{"formula": "amorphous In-Zn mixed oxide with a molar In-to-Zn ratio of 2:1", "case": "O atom (bonded to 4 In and 1 Zn; to 3 In and 1 Zn without the defect; 2.88 Å from the defect) at an O vacancy holding one H (charge +1; as H on metal; the missing O was bonded to 3 In and 1 Zn; nearest metals Zn at 2.2 Å, In at 2.2 Å, In at 2.3 Å, In at 2.3 Å and Zn at 3.4 Å)", "xc": "r2SCAN", "remark": "such values missed their lab check; a learned potential made the glass", "quadrupole coupling C_Q of ¹⁷O [MHz]": -2.03, "field-gradient asymmetry η": 0.43}
{"formula": "amorphous 4:2:3 indium-gallium-zinc oxide", "case": "O atom (bonded to 3 In at 2.09 to 2.15 Å) (the lower in coupling of 2 such), non-defective cell, melt-quench realization 3", "xc": "r2SCAN", "remark": "such values missed their lab check; a learned potential made the glass", "quadrupole coupling C_Q of ¹⁷O [MHz]": 5.40, "field-gradient asymmetry η": 0.54}
{"formula": "amorphous In-Ga-Zn oxide (In:Ga:Zn = 1:1:2)", "case": "O atom (bonded to 2 In and 2 Zn at 1.95 to 2.21 Å), defect-free, quenched sample 6", "xc": "r2SCAN", "remark": "such values missed their lab check; a learned potential made the glass", "quadrupole coupling C_Q of ¹⁷O [MHz]": 2.33, "field-gradient asymmetry η": 0.28}
{"formula": "amorphous 2:1:2 indium-gallium-zinc oxide", "case": "O atom (bonded to 2 In and 1 Ga at 1.81 to 2.10 Å), non-defective cell, melt-quench realization 4", "xc": "HSE06 on r2SCAN geometries", "remark": "such values missed their lab check; a learned potential made the glass", "quadrupole coupling C_Q of ¹⁷O [MHz]": 5.53}
{"formula": "amorphous Ga₂O₃ (a-Ga₂O₃)", "case": "O atom (bonded to 4 Ga; 3.69 Å from the defect) at interstitial H (charge -1; as H on metal; nearest metals Ga at 1.5 Å, Ga at 2.9 Å, Ga at 2.9 Å, Ga at 3.0 Å and Ga at 3.3 Å)", "xc": "r2SCAN", "remark": "such values missed their lab check; a learned potential made the glass; usually not the lowest form at this charge", "quadrupole coupling C_Q of ¹⁷O [MHz]": -4.52, "field-gradient asymmetry η": 0.41}
{"formula": "InGaZnO₄ quenched into the amorphous state at 270 K ps⁻¹", "case": "O atom (bonded to 1 Ga and 2 Zn; to 1 Ga and 3 Zn without the defect; 2.93 Å from the defect) at an O vacancy (charge +2; the missing O was bonded to 1 In and 2 Zn; nearest metals Zn at 2.6 Å, Zn at 2.7 Å, In at 3.1 Å, Zn at 3.5 Å and Ga at 3.6 Å)", "xc": "LAK on r2SCAN geometries", "remark": "such values missed their lab check; a learned potential made the glass; includes a lasting rearrangement of the glass", "quadrupole coupling C_Q of ¹⁷O [MHz]": 4.47}
{"formula": "amorphous In-Ga mixed oxide with a molar In-to-Ga ratio of 1:1", "case": "O atom (bonded to 1 In and 2 Ga at 1.80 to 2.06 Å), non-defective cell, melt-quench realization 4", "xc": "r2SCAN with semicore states", "remark": "such values missed their lab check; a learned potential made the glass", "quadrupole coupling C_Q of ¹⁷O [MHz]": 5.12}
{"formula": "amorphous In-Ga mixed oxide with a molar In-to-Ga ratio of 2:1", "case": "O atom (bonded to 3 In at 2.08 to 2.10 Å), non-defective cell, melt-quench realization 1", "xc": "HSE06 on r2SCAN geometries", "remark": "such values missed their lab check; a learned potential made the glass", "quadrupole coupling C_Q of ¹⁷O [MHz]": 5.34}
{"formula": "amorphous In-Ga-Zn oxide (In:Ga:Zn = 5:1:3)", "case": "O atom (bonded to 3 In and 1 Zn; 2.62 Å from the defect) at an O vacancy holding two H (charge +2; as one H on metal and a hydroxyl; the missing O was bonded to 3 In and 1 Ga; nearest metals Ga at 1.8 Å, In at 2.3 Å, In at 2.3 Å, In at 2.3 Å and In at 3.5 Å)", "xc": "HSE06 on r2SCAN geometries", "remark": "such values missed their lab check; a learned potential made the glass", "quadrupole coupling C_Q of ¹⁷O [MHz]": -3.31}
{"formula": "amorphous In-Zn mixed oxide with a molar In-to-Zn ratio of 1:2", "case": "O atom (neighbours Zn at 1.93 Å (which has 4 O), Zn at 2.00 Å (4 O), Zn at 2.17 Å (4 O), In at 2.23 Å (4 O); 2.59 Å from the defect) at interstitial H (charge -1; as H on metal; nearest metals Zn at 1.6 Å, In at 1.9 Å, Zn at 2.7 Å, Zn at 2.8 Å and Zn at 2.8 Å)", "xc": "HSE06 on r2SCAN geometries", "remark": "such values missed their lab check; a learned potential made the glass; the structure isn't a minimum in HSE06; usually not the lowest form at this charge", "quadrupole coupling C_Q of ¹⁷O [MHz]": 1.12, "field-gradient asymmetry η": 0.69}
{"formula": "amorphous In₂O₃ (a-In₂O₃)", "case": "O atom (bonded to 3 In at 2.05 to 2.15 Å), non-defective cell, melt-quench realization 1", "xc": "r2SCAN", "remark": "such values missed their lab check; a learned potential made the glass", "quadrupole coupling C_Q of ¹⁷O [MHz]": 5.22, "field-gradient asymmetry η": 0.32}
{"formula": "amorphous 2:1:1 indium-gallium-zinc oxide", "case": "O atom (bonded to 2 In and 2 Zn at 1.90 to 2.25 Å), non-defective cell, melt-quench realization 7", "xc": "LAK on r2SCAN geometries", "remark": "such values missed their lab check; a learned potential made the glass; the sign means little, as η is near 1", "quadrupole coupling C_Q of ¹⁷O [MHz]": 1.33}